Computed values

chlorine incorporated in place of oxygen in an amorphous In-Zn-O network (In-to-Zn ratio of 1 to 1), at an O site originally bonded to In at 2.08 Å, In at 2.12 Å, In at 2.15 Å, Fermi level at the conduction band minimum, against ½Cl2 and ½O2 by DD-PBE0 (remark: a learned potential made the glass; not checked against measurements; one site in one model; may include the glass's own relaxation; includes a lasting rearrangement of the glass) → defect formation energy E^f[X^q] for q = +1 1.31 eV
amorphous Ga-Zn oxide (Ga:Zn = 1:1), H atom (neighbours Ga at 1.60 Å (which has 3 O), Zn at 1.75 Å (3 O); nearest O at 2.67 and 2.68 Å) at interstitial H (charge -1; as H on metal; nearest metals Ga at 1.6 Å, Zn at 1.7 Å, Zn at 2.7 Å, Ga at 2.7 Å and Ga at 3.2 Å) by HSE06 on r²SCAN geometries (remark: such values missed their lab check, which had only other elements; a learned potential made the glass; usually not the lowest form at this charge; includes a lasting rearrangement of the glass) → C_Q (e²qQ/h) of ²H 0.095 MHz, electric field gradient asymmetry parameter 0.12
hydroxylated β-Ga2O3(010), with 5.8 terminal OH and 5.8 bridging OH per nm², Si atom (in C3H9Si; bonded to 3 C, and to O of the surface) of reacted SiMe3Cl (split into C3H9Si (on O) and Cl (on Ga)), coverage 0.73 per nm² by PBEsol ΔSCF on r²SCAN+rVV10 geometries (remark: its lab check passed, but had no case like this; other products may be lower) → Si 2p3/2 binding energy (referenced to the vacuum level of the adsorbate-free surface, calibrated to one measured line) 106.26 eV
amorphous multicomponent oxide with In, Ga and Zn cations in a mole ratio of 3:2:1, Ga atom (bonded to 4 O; 3.24 Å from the defect) at interstitial H (charge +1; as a hydroxyl; nearest metals In at 2.5 Å, Zn at 2.5 Å, Zn at 2.8 Å, In at 2.9 Å and In at 3.0 Å) by HSE06 on r²SCAN geometries (remark: such values missed their lab check; a learned potential made the glass) → ⁷¹Ga quadrupole coupling C_Q (eQV_zz/h) 13.7 MHz
La atom inserted into amorphous SnO2, charge +3, mean over cells by r2SCAN (remark: a learned potential made the glass) → Bader charge of La in the initial state of the migration 2.24 e, net magnetic moment (spin) before the hop 0.0 μB, closest-atom distance from La at the starting site for migration 2.25 angstrom, glass strain energy at the initial minimum of the migration path 4.59 eV
amorphous In-Ga-Zn oxide (In:Ga:Zn = 1:4:1), O atom (neighbours Zn at 1.89 Å (which has 4 O), In at 2.01 Å (5 O), In at 2.12 Å (6 O)), defect-free, quenched sample 5, 1 eV broadening, energy scale calibrated to ZnO's measured peak by r²SCAN with a full core hole (remark: not checked against measurements; a learned potential made the glass) → O K-edge absorption intensity at the top of peak 1 of 4 (as a cross section) 0.91 Mb, O K-edge XAS intensity at the top of peak 2 of 4 (as a cross section) 0.85 Mb, O K-edge absorption cross section at the 3rd of 4 peaks 0.53 Mb, absolute height of the 4th of 4 oxygen K-edge XAS peaks 0.43 Mb
amorphous In-Ga oxide (In:Ga = 2:1), O atom (neighbours Ga at 2.00 Å (which has 5 O), In at 2.11 Å (6 O), In at 2.16 Å (6 O), In at 2.21 Å (5 O)), defect-free, quenched sample 7, 1 eV broadening, energy scale calibrated to ZnO's measured peak by r²SCAN with a full core hole (remark: such values missed their lab check; a learned potential made the glass) → O K-edge absorption threshold (taken at a cross-section of 0.25 Mb) 531.77 eV, O K-edge XAS centroid (528–548 eV) 538.84 eV, position of the 1st of 3 absorption peaks at the O K edge 533.9 eV, O K-edge photoabsorption peak location (no. 2 of 3) 537.3 eV, O K-edge XAS peak energy E_peak (3rd of 3) 540.1 eV
interstitial H near the interface of SiO2 on the polar faces of Al0.25Ga0.75N, 1.5 Å into the amorphous SiO2 from interface 1, the metal face, (0001), of Al0.25Ga0.75N against SiO2, bonded to 1 O at charge +1, bonded to 1 Ga at charge -1 by HSE06 (remark: one site in one model; a metastable level; the H stays a proton, with its electrons on the stack's own atoms; this method missed its lab check) → Fermi level position above the Al0.25Ga0.75N VBM where the stable charge state changes between +1 and 0 3.43 eV, (+1/0) charge transition level below the CBM of Al0.25Ga0.75N 0.29 eV, defect level (+1/0) above EV of a-SiO2 4.43 eV, E_CBM(a-SiO2) − ε(+1/0) 3.05 eV, Fermi level position above the Al0.25Ga0.75N VBM where the stable charge state changes between 0 and -1 1.66 eV, (0/-1) charge transition level below the CBM of Al0.25Ga0.75N 2.06 eV
Ni on Si's site near the interface of pseudomorphic Si0.75Ge0.25 on Si(001), 2.1 Å into the Si0.75Ge0.25 from interface 1, at a site bonded to 4 Si by HSE06 (remark: one site in one model) → total spin moment in charge state -2 2 μB, length of the shortest bond formed by the Ni atom, with Si, charge state -2 2.244 angstrom, intrinsic atomic orbital (IAO) partial charge of Ni in charge state -2 0.57 e, peak single-atom spin from Hirshfeld population analysis, on Ni, in the -2 charge state 1.03 μB
reaction HfCp2(NH)Cl* → Hf(HCl)Cp2N* on Hf/N-terminated HfN(100) by optB88-vdW//rev-vdW-DF2 (remark: the same calculation in rev-vdW-DF2 missed its lab check; the barrier may be far too high, as the path may not begin at the reactant's lowest pose; the path's real top is probably higher; probably too high; only an estimate, as no saddle converged; a reactant or product has no intact minimum) → energy barrier for the surface reaction from the adsorbed initial state 3.78 eV
adsorbate-free Ag(111) surface, ordered monolayer of the carboxylic acid C12H25NO2 (R-COOH → RCOO* + ½ H2, R = 11-aminoundecyl), 5.56 molecules per nm², 2 per cell by rev-vdW-DF2 (remark: this kind of calculation missed its lab check; such changes were mostly too negative) → overlayer-induced change in work function ΔW -0.74 eV
InGaZnO4 [P2/m], Li on Zn's site next to N on O's site, with its cations ordered, on the O site with 2 Ga + 2 Zn neighbours at a mean 2.03 Å, net spin 1 μB at charge +1 and 0 μB at charge 0 by HISS (remark: one charge is never the lowest (negative U); this method missed its lab check) → (0/+) charge transition level above the VBM 2.19 eV, (0/+) charge transition level below the CBM 1.85 eV
uncovered InAs(110), band of the symmetric C-H stretch of CH3 bonded to N (one mode per cell) at the reacting site after the step SiMe3(NMe2) → SiMe3* + NMe2*, 1.6 nm² cell by PBEsol (remark: not checked against measurements; the product may have lower forms) → infrared band strength per cell for out-of-plane polarisation 0.1 km/mol
MoOCl4 adsorbed on Si-terminated Mo3Si(110) precovered with 5.2 I per nm², 1.35 nm² cell by optB88-vdW//rev-vdW-DF2 (remark: the same calculation in rev-vdW-DF2 missed its lab check on clean surfaces) → binding energy to the surface (negative if bound) -2.46 eV
anosovite-type tantalum(V) nitride, Mn_Ta, on the 8f site with 6 N neighbours at a mean 2.09 Å by HSE06 (remark: a lower state may be missing; less sure for a partly filled d or f shell; this method missed its lab check) → (2-/-) charge transition level above the VBM 1.38 eV, (2-/-) charge transition level below the CBM 0.89 eV
Ru(chd)(CO)3 adsorbed on Ru(10-15), chd: 1,3-cyclohexadiene by rev-vdW-DF2 (remark: this method missed its lab check; some starts fell apart, so it may be short-lived) → binding energy to the surface (negative if bound) -4.40 eV, formation energy (reference phases: Ru(s), CH4(g), H2O(g), H2(g)) 7.62 eV
3C-silicon carbide [F-43m], Si_i, 3C polytype, charge +2, spin 1, about C3v symmetry, nucleus: C with 4 Si at 1.82 to 1.90 Å, 3.66 Å from the atom with the most spin, mean of 9 alike by r²SCAN on HSE06 geometries (remark: the ground state is unsure; the cell is far too small for this state) → spin density integrated over the atom's Voronoi cell 0.008 electrons
bare (110) surface of rutile TiO2, O atom (in OH; bonded to H, and to Ti of the surface) of the adsorbed product of the step H2O → OH* + H* (H2O dissociates at a bond to H), coverage 0.87 per nm² by r²SCAN ΔSCF on r²SCAN+rVV10 geometries (remark: not checked against measurements; the product may have lower forms) → O 1s binding energy shift relative to O bonded to 2 H in gas-phase H2O -2.84 eV, initial-state contribution to the O 1s core-level shift relative to O bonded to 2 H in gas-phase H2O 0.97 eV, screening contribution to the O 1s binding energy shift with respect to O bound to 2 H atoms in gaseous H2O -3.81 eV
α-cristobalite SiO2(101) surface with 4.9 single silanols/nm², etch step (*NH)SiF2(CH3) + HCl(g) → *NH2 + SiClF2(CH3)(g) (HCl breaking the last Si-N back bond), 1.63 nm² cell by HSE06-D3(BJ)//r²SCAN+rVV10 with a ωB97M-V cluster correction (remark: r2SCAN+rVV10 missed its lab check on barriers; a higher saddle may lie on the way; the saddle covers only a later part of the step; the saddle covers only part of the step) → backward barrier from the surface-bound products 0.57 eV
F-covered monoclinic ZrO2(-111), 18.0 F atoms/nm², reaction Zr(C2H5)4* → Zr vacancy + Zr(C2H5)4(g) at a top Zr atom (originally bonded to 6 F; already out on the surface, 6.4 Å from its lattice site), in a rebuilt form of the surface, 1.33 nm² cell by HSE06-D3(BJ)//r²SCAN+rVV10 (remark: not checked against measurements; includes a rearrangement of the surface; the surface has many rebuilt forms, and lower ones may exist; the surface is metastable, as it has a lower form) → energy cost of releasing the etch product from the surface into the gas phase 2.32 eV
Pd on Zr's site in amorphous Ni50Zr50, mean over sites by RPBE on r²SCAN geometries (remark: the same calculation in r2SCAN missed its lab check; a learned potential made the glass; only 1 site gave a value; sites were chosen for an easy hop of the host's atom) → vacancy-mechanism activation energy referenced to Zr self-diffusion, ΔEm − Eb with Eb positive for attraction 0.57 eV
reaction Ni(CH2CHCH2)(Cp)* → Ni(CH2CCH2)(Cp)* + H* on Si-terminated NiSi2(111) precovered with 5.2 CH3 per nm², 1.15 nm² cell by RPBE//rev-vdW-DF2 (remark: DFT didn't follow the whole path; the reactant is unbound in this method, so this means little) → energy barrier for the surface reaction from the adsorbed initial state 1.98 eV
InGaZnO4 (R3m) doped with germanium to 4.9×10²⁰ atoms/cm³ (4% of the indium sites), crystal with Ga and Zn in separate layers, periodic array of neutral dopants, at the undoped r2SCAN lattice, no spin-orbit coupling by r2SCAN (remark: the same calculation in HSE06 missed its lab check) → calculated Δ(EC − EV) of the pristine host with the same density n of jellium-compensated electrons -0.001 eV, blue shift of the absorption edge of the undoped host at the same electron concentration in jellium 0.795 eV, optical effective mass for the same electron doping modelled by a uniform neutralising background instead of dopants 0.354 m_e, unscreened plasma energy ħω_p of the undoped host at the same electron density in jellium 1.38 eV
oxygen interstitial near the heterointerface of an amorphous La2O3 film on amorphous SiO2, 4.8 Å into the amorphous SiO2 from interface 2, bonded to 1 O + 1 Si at charge 0, bonded to 2 Si at charge -2, Fermi level at the VBM of amorphous La2O3, against O2 molecules by HSE06 (remark: one site in one model; includes a wider rearrangement of the stack; the defect moves or rebonds away from this site; not converged with the cell's size; its depth differs with its charge; not checked against measurements) → E^f (q = -2) 2.76 eV
fluorinated bixbyite In2O3(111), with 3.4 F per nm², ligand transfer F* + SiHCl(CH3)2 → Cl* + SiHF(CH3)2, which hands Cl to a top In atom (originally bonded to 3 O and 3 F), 1.78 nm² cell by transition-state theory on r²SCAN+rVV10 (remark: this method missed its lab check on barriers; the reagent may bind far more strongly at the surface's O) → base-10 logarithm of the forward rate constant in s⁻¹ at 150 °C, with the adsorbed state as the initial state 2.4, base-10 logarithm of the forward rate constant in s⁻¹ at 250 °C, with the adsorbed state as the initial state 4.3, base-10 logarithm of the forward rate constant in s⁻¹ at 350 °C, with the adsorbed state as the initial state 5.5
gaseous TiCl3(dmae)⁺, doublet, rearranged, cation of: trichloro(2-dimethylaminoethoxo)titanium by ωB97X-D3(BJ) → shortest titanium–chlorine distance 2.149 angstrom, Ti–O distance 1.757 angstrom, Ti–N distance 3.907 angstrom
the reaction Si2H6* → 2 SiH3* on Si-terminated TaSi2(10-12) precovered with 7.9 CH3O per nm², 1.53 nm² cell by RPBE//rev-vdW-DF2 (remark: the surface itself rearranges; the layer rearranges into a lower form than its reference; an adsorbed state may be short-lived; it may split as it lands; the layer has a lower arrangement that the search missed; counts from the reactant's rearranged layer; the top may be too high, as its layer is in a higher form than the reactant's; the search may have missed a lower arrangement of the layer; may include a further rebuilding of the surface; the reactant is unbound in this method, so this means little) → energy barrier for the surface reaction from the adsorbed initial state 3.13 eV
otherwise H-covered Ge(001)-2×1, reaction AsCl3(g) → AsCl2* + Cl* (dissociative adsorption) at the two atoms of one dimer (bare Ge and bare Ge), 2.56 nm² cell by transition-state theory on HSE06-D3(BJ)//r²SCAN+rVV10 (remark: r2SCAN+rVV10 missed its lab check on barriers; a barrierless path may exist) → base-10 logarithm of the rate constant (s⁻¹) at 300 °C, with the adsorbed state as the initial state 11.6, base-10 logarithm of the rate constant (s⁻¹) at 400 °C, with the adsorbed state as the initial state 11.7, base-10 logarithm of the rate constant (s⁻¹) at 500 °C, with the adsorbed state as the initial state 11.8
amorphous multicomponent oxide with In, Ga and Zn cations in a mole ratio of 2:3:1, O atom (bonded to 3 In and 1 Ga; to 2 In and 1 Ga without the defect; 2.63 Å from the defect) at an O vacancy holding one H (charge +1; as H on metal; the missing O was bonded to 1 In, 2 Ga and 1 Zn; nearest metals Ga at 1.8 Å, Zn at 2.2 Å, In at 2.4 Å, Ga at 3.1 Å and Zn at 3.5 Å) by LAK on r²SCAN geometries (remark: such values missed their lab check; a learned potential made the glass; includes a lasting rearrangement of the glass) → ¹⁷O QCC (C_Q) -4.02 MHz
Zn at the Mo/β-Si3N4 coincidence phase boundary, (110) plane of Mo against (0001) plane of β-Si3N4, most stable site, one solute atom per 1.05 nm², matched at 15:2 surface cells, rotated by 19.5°, Si3N4 strained by 3.6% and 1.5% by r2SCAN (remark: an idealized interface, with no sites tried inside the Si3N4) → shortest Zn–Si interatomic distance involving the solute 2.40 angstrom, shortest Zn–Mo interatomic distance involving the solute 2.63 angstrom, shortest Zn–N interatomic distance involving the solute 3.09 angstrom, QTAIM charge of the Zn solute -0.28 e, V_Vor(Zn solute) 15.6 Å3
amorphous In-Ga-Zn oxide (In:Ga:Zn = 2:1:2), O atom (bonded to 1 In, 1 Ga and 1 Zn; 3.84 Å from the defect) at an O vacancy with one H 3.5 Å away (charge -1; as H on metal; the missing O was bonded to 1 In, 1 Ga and 1 Zn; the metals nearest to the vacant site are Zn at 1.7 Å, In at 1.9 Å, In at 2.4 Å, Zn at 3.3 Å and In at 3.4 Å) by LAK on r²SCAN geometries (remark: such values missed their lab check; a learned potential made the glass; it may ionize in a larger cell; metals trap two of the electrons, and in HSE06 such forms are almost never as stable as charge +1) → ¹⁷O QCC (C_Q) 4.91 MHz
amorphous multicomponent oxide with In, Ga and Zn cations in a mole ratio of 3:1:2, Zn atom (bonded to 4 O; 3.21 Å from the defect) at interstitial H (charge +1; as a hydroxyl; nearest metals Ga at 2.3 Å, In at 2.7 Å, In at 2.7 Å, In at 2.9 Å and In at 2.9 Å) by r2SCAN (remark: not checked against measurements; a learned potential made the glass; includes a lasting rearrangement of the glass; without the cell's charged background, about 0.2 eV higher per unit of positive charge; with the core hole its sign may differ) → initial-state Zn 1s core-level shift (CLS) from the mean Zn binding energy in the defect-free film -0.16 eV, initial-state ΔBE(Zn 1s) vs. the same atom without the defect -0.20 eV